Simulation summary

1. Ti3InS6 [P-3m1], neutral sulfur monovacancy (VS) (site 2 of 3), relative to the pure elements, supercell of 30 atoms: rVV10 formation energy 2.25 eV